Calculated properties

[r2SCAN+U+rVV10] Co8AlTi3TcSi16O51 in P1, #1: V/N = 14.8 Å³ per atom
[DFT-r2SCAN] Ca2MgO3 in P-3m1, #164: shear modulus G = 83 GPa, tensile modulus = 205 GPa
[DFT-r2SCAN] Li2Mg30Zn8O39 in P-4m2, #115: formation energy with respect to competing phases = 41 meV atom⁻¹
[r2SCAN+rVV10] Ag16Sn7MoSe8S15Cl in P1, #1: calculated band-gap energy = 0.00 eV
[DFT-r2SCAN] V2Ga2C in P-3m1: V/N = 12.8 Å³ per atom
[DFT-r2SCAN] Sc3HfN in P3m1, #156: theoretical density = 5.64 g/cc, formation energy with respect to competing phases = 68 meV atom⁻¹, atomization energy per atom = 5.46 eV per atom, density of states at the Fermi level = 0.52 per eV per atom
[DFT-r2SCAN] Zr4Mn3Fe3Co2(211) surface in Amm2, #38: specific surface energy = 2.29 J/m2
[DFT-r2SCAN] Ir2Ga2Al in I4/mmm, #139: theoretical density = 12.99 g/cc, formation energy with respect to competing phases = 172 meV atom⁻¹, atomization energy per atom = 5.24 eV per atom, density of states at the Fermi level = 0.41 per eV per atom
[DFT-r2SCAN] Dy5Lu3Ir2Al2 in F-43m: enthalpy of formation = -0.61 eV per atom
[DFT-r2SCAN] CoV(BO3)2 in R-3, #148: highest magnetic moment on any atom = 2.61 μB, μ_0M = 0.26 T, energetic preference for ferromagnetism over the lowest-lying alternative ordering = 5 meV per magnetic atom
[r2SCAN+rVV10] Zn2TeS in I-42d: theoretical density = 5.16 g/cc, formation energy with respect to competing phases = 37 meV atom⁻¹, atomization energy per atom = 2.95 eV per atom
[DFT-HSE06] In7Ga16ReN24 in Pm, #6 (remark: the magnetic order is undecided): highest magnetic moment on any atom = 0.12 μB, μ_0M = 0.00 T
[DFT-r2SCAN] Ca2YTh3Sb6 in P-31m, #162: V/N = 33.2 Å³ per atom
[DFT-r2SCAN] ZrMnAl(121) surface in Imma, #74: work function = 4.06 eV
[DFT-r2SCAN] SrCu9Al4(12-32) surface in R3c, #161: specific surface energy = 1.44 J/m2
[DFT-r2SCAN] NbFeSi2(021) surface in Pbam, #55: work function = 4.63 eV
[DFT-r2SCAN] SrGeF6 in R-3: bulk elastic modulus = 53 GPa
[DFT-r2SCAN] Sr4NiO6 in R-3c, #167: enthalpy of formation = -2.49 eV per atom
[r2SCAN+rVV10] NaLi2Ti4Ga5 in P4/nmm, #129: net magnetic moment μ = 0.00 μ_B/atom
[DFT-r2SCAN] Co2TaGa in Fm-3m, #225: spin polarization P of the electric current (P < 0 for minority spin) = 100 %, minimum plasma energy ħω_p over all directions = 3.27 eV, ħω_p (largest principal component) = 3.27 eV, bulk resistivity times mean free path, ρ_0λ = 25.1 10⁻¹⁶ Ω m², resistivity–mean free path product along the most favorable axis = 25.1 10⁻¹⁶ Ω m², ρ × λ (worst-case axis) = 25.1 10⁻¹⁶ Ω m²
[DFT-r2SCAN] TiCuBi in P4/nmm, #129: enthalpy of formation = 0.11 eV per atom
[DFT-r2SCAN] calcium-ferrite-type CaCr2O4: shear modulus G = 114 GPa, tensile modulus = 287 GPa
[DFT-r2SCAN] MgGa3Te4 in P-3m1, #164: calculated smallest valence-to-conduction band separation at the same k-point = 1.46 eV
[r2SCAN+rVV10] Na5WSbSe8 in I-4m2, #119: shear modulus G = 9 GPa, tensile modulus = 24 GPa